DFT results

* beryllia (space group P4$_{2}$/mnm, #136), ε_[100] = +3%, uniaxial: DFT (LDA) E$_{strain}$ 5.239 meV per atom, uniaxial stress σ (positive in tension) 8.418 GPa